MACE-MPA-0 (machine-learned potential) run on Ge4Pd3 (#166) (remark: without LO-TO splitting) finished: highest optical phonon frequency at Γ = 201 cm^-1
PET-OMat-S (machine-learned potential) run on Pd8Pt2Rh (#12) (remark: without LO-TO splitting) finished: highest optical phonon frequency at Γ = 201 cm^-1